Calculations on orthorhombic SrCaTiO₄ (Ama2) with G0W0 from r2SCAN yield an offset of the lowest direct bandgap above the fundamental bandgap in one-shot GW before excitonic corrections of 0.10 eV.

Calculations on tetragonal Cs₂MgSiSe₄ (I4̄2m) with G0W0 from r2SCAN yield an offset of the lowest direct bandgap above the fundamental bandgap in one-shot GW before excitonic corrections of 0.00 eV.